Computed values

Calculations on Y2Ni3Sn5 (Cmc21, No. 36) with r2SCAN meta-GGA yield a ρ(300 K) of 81.4 micro-ohm cm.

With r2SCAN meta-GGA, we obtain for La3Sc2Ga3O12 (Ia-3d) a ρ_calc of 5.67 g cm⁻³, a formation energy ΔEcp relative to the most competing phases of -36 meV/atom and an E_coh per atom of 6.35 eV per atom.